Simulation summary

With GGA-PBEsol, we obtain for Au5In (P2/m) a density of states within about 0.4 eV of the Fermi level of 0.310 states/eV per atom.
Calculations on Pb incorporated on the As sublattice (Pb_{As}) in BaRu2AsP (I4mm) (1 in every 5 substituted) with PBEsol+DMFT yield a largest lasting moment of a d shell in the paramagnet of 0.067 μB and a largest instantaneous moment of a d shell of 1.451 μB.